Calculated properties

According to DFT-r2SCAN, intermetallic SrMg3Al8 in No. 156 has a real part of the relative permittivity at 633 nm of -26 and an imaginary dielectric function ε2(633 nm) of 28.
According to r2SCAN+rVV10, TlAmS2 (thallium americium sulfide) in No. 166 has a real part of the relative permittivity at 633 nm of 7.6 and an imaginary dielectric function ε2(633 nm) of 2.6.
At the DFT-r2SCAN level, intermetallic Sr2Pd3Zn6 in No. 189 shows a real part of the relative permittivity at 633 nm of -13 and an imaginary dielectric function ε2(633 nm) of 15.
At the DFT-r2SCAN level, Mn5C2 (manganese carbide) in No. 15 shows a real part of the relative permittivity at 633 nm of 2.8 and an imaginary dielectric function ε2(633 nm) of 22.
At the DFT-r2SCAN level, TiFe2Pt3 in Pmmm shows a real part of the relative permittivity at 633 nm of 4.0 and an imaginary dielectric function ε2(633 nm) of 33.
According to DFT-r2SCAN, ThCr2Si2-type Ir2Si2Sm has a real part of the relative permittivity at 633 nm of 3.9 and an imaginary dielectric function ε2(633 nm) of 15.
At the DFT-r2SCAN level, intermetallic Y4PtZn3 in No. 123 shows a real part of the relative permittivity at 633 nm of -1.5 and an imaginary dielectric function ε2(633 nm) of 15.
At the DFT-r2SCAN level, intermetallic V4WMo in No. 216 shows a real part of the relative permittivity at 633 nm of 13 and an imaginary dielectric function ε2(633 nm) of 44.
At the DFT-r2SCAN level, Ti3NiC (titanium nickel carbide) in No. 63 shows a real part of the relative permittivity at 633 nm of -2.5 and an imaginary dielectric function ε2(633 nm) of 17.
At the DFT-r2SCAN level, Sr2NiPd3Sn4 in P-4m2 shows a real part of the relative permittivity at 633 nm of -8.5 and an imaginary dielectric function ε2(633 nm) of 10.
At the DFT-r2SCAN level, intermetallic Sr2Ir4InSn3 in No. 115 shows a real part of the relative permittivity at 633 nm of -3.7 and an imaginary dielectric function ε2(633 nm) of 17.
According to DFT-r2SCAN, nickel bismuthide in No. 63 has a real part of the relative permittivity at 633 nm of -11 and an imaginary dielectric function ε2(633 nm) of 22.